Calculated properties

Formula  System  Method  Remark  Result
aqueous Ga(OH)2(H2O)-PH2 + HCl reaction (Ga–P cleavage, GaP cluster model)  3 extra explicit H2O, [preassociated etchant] = 1 M, via initial coordination of the entering group to the metal  ωB97M-V/C-PCM//B3LYP-D4  this method missed its lab check; in ωB97M-V/SMD it lies below a neighboring minimum, so is no barrier from that side; includes the metal's uptake of water; the metal may hold too few waters  Gibbs energy of the third transition state relative to the separated reactants (Ga-P breaks, 25 °C) -50.3 kJ/mol
aqueous cleavage of the B-N bond of B(OH)2-NHBH2 (a cluster model of boron nitride) by HF  3 added explicit waters, c(etchant) = 1 mol/L, along the associative path  PBE0-D3(BJ)/SMD//B3LYP-D4  this method missed its lab check; in ωB97M-V/SMD it lies below a neighboring minimum, so is no barrier from that side  Gibbs energy of the third transition state relative to the separated reactants (B-N breaks, 25 °C) 46.0 kJ/mol
aqueous-phase Si-C bond scission by acidic hydrolysis (H3O⁺) in the Si(OH)3-CH(SiH3)2 cluster model of SiC or SiCO  dissociative reaction path, 1 M etchant, 3 added explicit waters  ωB97M-V/SMD//B3LYP-D4  this method missed its lab check; no saddle was found, so a constrained structure stands in for it; probably too high, as the hydronium must stay beside the bond  Gibbs energy of the third transition state relative to the separated reactants (Si-O forms, 25 °C) 136.9 kJ/mol
aqueous cleavage of the Si-O bond of Si(OSiH3)F2-OSiH3 (a cluster model of SiO2) by water (helped by NH4⁺)  3 added explicit waters, c(etchant) = 1 mol/L, along the associative path  LC-ωPBE-D3(BJ)/SMD//B3LYP-D4  this method missed its lab check; in ωB97M-V/SMD it lies below a neighboring minimum, so is no barrier from that side  Gibbs energy of the third transition state relative to the separated reactants (H transfer, 25 °C) 49.5 kJ/mol